| compound | symmetry | theory | mean interatomic distance between potassium and its 12 nearest neighbouring atoms [Å] | mean interatomic distance between sodium and its 12 nearest neighbouring atoms [Å] |
|---|---|---|---|---|
| K2NaTaNb2O9 | Pm | DFT (r2SCAN) | 2.833 | 2.820 |